Calculated properties

1. the gas-phase protolysis AlH(CH3CH(CH3)O)(CH3) + H2 → AlH2(CH3CH(CH3)O) + CH4: transition-state theory with Eckart tunneling on CCSD(T)//ωB97X-D3(BJ) (remark: the same calculation in ωB97M-V missed its lab check on rates) log10 k at 100 °C (high-pressure limit, k in cm³ molecule⁻¹ s⁻¹) -31.0, log10 k at 200 °C (high-pressure limit, k in cm³ molecule⁻¹ s⁻¹) -27.1, log10 k at 300 °C (high-pressure limit, k in cm³ molecule⁻¹ s⁻¹) -24.5, log10 k at 400 °C (high-pressure limit, k in cm³ molecule⁻¹ s⁻¹) -22.6
2. trinickel silicide [Pm-3m], sodium diffusion by exchange with a vacancy, occupying the Ni lattice site, associated with a missing Ni atom: PBEsol on r2SCAN geometries (remark: the same calculation in r2SCAN missed its lab check; an upper bound) Q at fixed vacancy concentration 0.82 eV
3. near-interface Ge dangling-bond defect backed by one Ge and two Si at SiO2 on relaxed Si0.5Ge0.5(001), 0.5 Å into the Si0.5Ge0.5 from interface 2, total charge +1, reaction: Ge-H + H in a bond of the channel → bare Ge + H2: HISS (remark: one path at one site in one model; the reactants have a lower arrangement; the same calculation in HSE06 missed its lab check) ΔE of the initial state vs. lone neutral DB, free H2 and one hole at E_VBM(Si0.5Ge0.5) -0.03 eV
4. non-crystalline In-Zn oxide of metal composition In:Zn = 1:5, O atom (bonded to 4 Zn; 2.79 Å from the defect) at an O vacancy holding one H (charge -1; as H on metal; the missing O was bonded to 4 Zn; nearest metals Zn at 1.9 Å, Zn at 1.9 Å, Zn at 2.0 Å, Zn at 2.5 Å and In at 3.0 Å): HSE06 on r2SCAN geometries (remark: such values missed their lab check; a learned potential made the glass; it may ionize in a larger cell; metals trap two of the electrons, and in HSE06 such forms are almost never as stable as charge +1) ¹⁷O quadrupole coupling constant (C_Q) 3.87 MHz
5. amorphous mixed oxide of indium, gallium and zinc in the atomic proportions 4:1:1, In atom (bonded to 6 O; 3.58 Å from the defect) at an O vacancy (charge +2; the missing O was bonded to 3 In and 1 Ga; nearest metals Ga at 2.3 Å, In at 2.6 Å, In at 2.6 Å, In at 2.6 Å and Zn at 2.7 Å): r²SCAN (remark: not checked against measurements; a learned potential made the glass; without the cell's charged background, about 0.2 eV higher per unit of positive charge; with the core hole its sign may differ) ΔE_B(In 1s, initial state) with respect to the pristine-film In average 0.00 eV, change in the atom's initial-state In 1s binding energy on introducing the defect 0.34 eV
6. pristine InP(110), surface In atom (bonded to 3 P, and to S of the adsorbate; 0.2 Å below the adsorbate-free surface's top heavy atom) beside the adsorbed product of the step H2S → SH* + H* (H2S dissociates at a bond to H), at a coverage of 0.68/nm²: PBEsol ΔSCF on r2SCAN+rVV10 geometries (remark: its lab check passed, but had no case like this; the product may have lower forms) In 3d5/2 binding energy shift relative to the substrate peak -0.11 eV
7. gaseous MgCl(NEtMe)⁺, doublet, cation of: chloro(ethylmethylamido)magnesium: ωB97X-D3(BJ) zero-point energy 2.999 eV
8. unsupported 6-cation-layer (111) slab cleaved from ferroelectric o-ZrO2 (Pca21), polar axis c, with 1 × (OH⁻ added on the positive face and H⁺ added on the negative face), doped with 1 Al for Zr and 1 interstitial H per 46 Å² cell, dopants in the outermost cation layer at the polarization's negative face: r2SCAN on r2SCAN+rVV10 geometries (remark: not checked against measurements; includes a lasting rearrangement of the host; sensitive to the arrangement of H) dopant-induced shift in the vacuum-level step ΔE_vac (P+ surface minus P− surface) -0.73 eV
9. cubic boron arsenide [F-43m], H(i)–Si(B) center, charge 0, C3v symmetry, local vibrational mode: the 3rd highest of 4, mostly of atoms other than the defect's H, 2-fold degenerate, in a phonon gap: HSE06 at r2SCAN's lattice (remark: its lab check passed, but had no case like this) harmonic vibrational frequency (64-site supercell, single k-point) 515 cm^-1
10. hydroxylated m-ZrO2(-111) slab carrying 4.5 bridging OH groups per square nanometre, reaction O-H* + Ta(NMe2)5 → O-Ta(NMe2)4* + HNMe2 (first ligand exchange), computational cell spanning 1.33 nm^2: r2SCAN+rVV10 (remark: not checked against measurements) reaction energy from separated reactants to separated products -1.51 eV, reaction energy at the best site found, after byproduct desorption and relative to the separated reactants -2.18 eV, reaction energy ΔE_r before product desorption, referenced to the separated reactants -2.41 eV, ΔE_des (gaseous product) 0.90 eV
11. hydroxylated monoclinic HfO2(-111), with 2.3 terminal OH and 2.3 bridging OH per nm², Cl atom (in Cl2P; bonded to P) of reacted PCl3 (split into Cl2P (on Hf and O) and Cl (on Hf)), coverage 0.76 per nm²: r2SCAN ΔSCF on r2SCAN+rVV10 geometries (remark: its lab check passed, but had no case like this; other products may be lower) Cl 2p3/2 binding energy (referenced to the vacuum level of the adsorbate-free surface, calibrated to one measured line) 204.36 eV
12. alpha-cristobalite SiO2 (101) surface carrying 4.9 × 10¹⁴ single silanols/cm², band of the Si-O stretch of OH bonded to Hf and Si (one mode per cell) at the reacting site after the step O-Hf(OMe)3* → O-HfH(OMe)2* + H2C=O (earlier: Hf(OMe)4 monomer binds at O-H and loses OMe as MeOH), slab model with a cell area of 1.6 nm²: rev-vdW-DF2 (remark: the product may have lower forms) mean internuclear distance r of the bonds taking part in the stretch 1.687 Å